Task: estimate the r²SCAN result for rhombohedral yttrium scandium selenide (Y5Sc3Se8) in R-3m, no. 166.
Answer: absorption cross section per particle volume (C_abs/V) for a small sphere immersed in water, 400 to 700 nm 49 μm²/μm³ and absorption cross section per particle volume (C_abs/V) for a small sphere immersed in water, 700 to 1350 nm 6.4 μm²/μm³

Task: estimate the r²SCAN result for tetragonal intermetallic TaRu2Zn in P4/mmm, no. 123.
Answer: absorption cross section per particle volume (C_abs/V) for a small sphere immersed in water, 400 to 700 nm 5.9 μm²/μm³ and absorption cross section per particle volume (C_abs/V) for a small sphere immersed in water, 700 to 1350 nm 6.3 μm²/μm³

Q: What does r²SCAN give for Y2Cu4Ga3Si in P-4m2?
A: The absorption cross section per particle volume (C_abs/V) for a small sphere immersed in water, 400 to 700 nm is 21 μm²/μm³ and the absorption cross section per particle volume (C_abs/V) for a small sphere immersed in water, 700 to 1350 nm is 6.0 μm²/μm³.

Q: What does r²SCAN give for ScNb2C3 in Pnma?
A: The absorption cross section per particle volume (C_abs/V) for a small sphere immersed in water, 400 to 700 nm is 11 μm²/μm³ and the absorption cross section per particle volume (C_abs/V) for a small sphere immersed in water, 700 to 1350 nm is 9.0 μm²/μm³.